| compound | case | functional | remark | manganese character of the conduction band edge [%] | conduction band edge spin splitting (minority minus majority) [eV] |
|---|---|---|---|---|---|
| P63mc 4H-SiC with 1.56% substitution of Si by Mn (7.6×10²⁰ cm⁻³) | periodic array of neutral dopants, site beside 4 C (quasi-cubic), at the undoped r2SCAN lattice, site symmetry 3m, no spin-orbit coupling | HSE06 on r2SCAN geometries | not checked against measurements; another form is close in energy, and other methods may prefer it | 8.6 | -0.099 |